Simulation summary

We ran HSE06 on Mg2MnPd3 [P-3m1] (remark: not the ground state) and found that its magnetic moment is 0.79 μB/atom.
We ran LDA on ZrCo2Al [Fm-3m] and found that its magnetic moment is 0.22 μB/atom. Experiment gives it a saturation moment per atom of 0.152 μB (at 4.2 or 5 K).